Q: What does vdW-DF2 give for orthorhombic NiSi(001) (Pnma, orthorhombic) (film 13.8 angstroms in thickness)?
A: The surface energy γ is 1.36 J/m².

Task: estimate the HSE06+D3 result for a freestanding sheet of orthorhombic ScSeCl (Pmmn, orthorhombic) (1L).
Answer: ionisation energy 6.60 eV

Q: What does rev-vdW-DF2 give for monoclinic NbVO5 (P21/m, monoclinic)?
A: The heat of formation is -2.59 eV per atom.

Task: estimate the HSEsol result for a Nb-for-Ta substitution (site 5 of 5) in rhombohedral Ta5WTiC7 (R3m, rhombohedral) (20% Nb-doped).
Answer: density of states N(E) averaged over approximately EF ± 0.4 eV 0.274 states/eV per atom

Q: What does MACE-MPA-0 (machine-learned potential) give for trigonal Fe2Al (P-3m1, trigonal) (remark: without LO-TO splitting)?
A: The highest optical phonon frequency at Γ is 320 1/cm.

Task: estimate the optB88-vdW result for a neutral Zr interstitial in tetragonal ZrPt2Si2 (P4/nmm, tetragonal) (40 atoms/cell).
Answer: density of states N(E) averaged over approximately EF ± 0.4 eV 0.438 states/eV per atom

Q: What does PET-OMAD-S (machine-learned potential) give for NbV3O10 (P1) (remark: doubtful: the cell and its end members may not have kept one structure)?
A: The ΔE_mix vs. C2/m Nb2O5 and C2/m V2O5 is 21.47 meV per atom.

Task: estimate the GAM result for tetragonal CuAlTe2 (I-42d, tetragonal).
Answer: computed largest Eg near the Fermi energy 0.993 eV and computed gap between the highest occupied and lowest unoccupied levels 0.993 eV
As measured, it has a band gap of 2.06 eV.

Q: What does HSE06 give for Sn substituting for Sb in LiTl2SbCl6 (C2/m) (1 in 4)?
A: The energy of substitution is -0.06 eV.

Q: What does PBEsol give for tetragonal PtZn8 (I4/mmm, tetragonal)?
A: The density of states N(E) averaged over approximately EF ± 0.4 eV is 0.269 states/eV per atom.

Task: estimate the TM result for neutral antisite Mg on the In sublattice in tetragonal Mg9In2Al (P4/mmm, tetragonal) (48 atoms/cell).
Answer: density of states N(E) averaged over approximately EF ± 0.4 eV 0.406 states/eV per atom

Task: estimate the r2SCAN+SOC result for a Cl-for-C substitution (site 2 of 2) in monoclinic HfNb2Ti3C6 (C2/m, monoclinic) (1 out of 18).
Answer: density of states N(E) averaged over approximately EF ± 0.4 eV 0.267 states/eV per atom